{"compound": "diffusion of the Al vacancy along the coincidence interface of Al3Sc(111) with Ti-terminated TiN(111)", "system": "matched at 1:4 surface cells, rotated by 0°, TiN strained by -3.4% and -3.4%", "method": "DFT-PBEsol", "remark": "the same calculation in r2SCAN missed its lab check; an idealized interface", "segregation energy from the same defect in bulk Al3Sc (negative if bound) [eV]": 0.17}
{"compound": "diffusion of the Al vacancy along the coincidence interface of Al3Sc(111) with two sheets of graphene", "system": "3:16 surface unit cell match, twist angle 30°, graphene strain 1.8% and 1.8%", "method": "RPBE+D4", "remark": "the same calculation in r2SCAN missed its lab check; an idealized interface", "segregation energy from the same defect in bulk Al3Sc (negative if bound) [eV]": -0.48}